According to PET-OMAD-S (machine-learned potential), 4H-SiC (P63mc) (started as P63mc) has a relative energy vs. the R3m polymorph of -729.3 meV per atom.